DFT results

Crystal  Space group  Functional  Result
In5Ga2Sn2  C2/m  r²SCAN  closest In–Ga contact distance 2.76 angstrom; closest Ga–Sn contact distance 2.96 angstrom; shortest In–In bond length 3.22 angstrom
Sc2Ga8Al  P4/mmm  r²SCAN  closest Ga–Al contact distance 2.67 angstrom; shortest Ga–Ga bond length 2.84 angstrom; closest Sc–Ga contact distance 2.84 angstrom